Computed values

When a wurtzite-phase AlN(0001) layer between two tungsten (110) contacts held at the same potential (8 cation planes thick, bcc W strained to fit the film, abrupt single-domain model, polarized from bottom to top, with one N vacancy in the layer of cation plane 2 from the bottom, one per 42 Å², neutral cell, planes counted from the interface that the polarization points away from) is calculated with r2SCAN+rVV10 (remark: not checked against measurements), the out-of-plane polar cation–anion displacement in cation layer 8 is 0.64 Å.